DFT results

Formula  Space group  Method  Density of states within about 0.2 eV of the Fermi level [states/eV per atom]  Mean Fermi velocity [10⁵ m/s]  Spin polarisation near the Fermi level [%]  Largest spin moment on one atom [μB]
Ni1 Pt2  #164  vdW-DF2  1.390  3.259  -56.03  0.922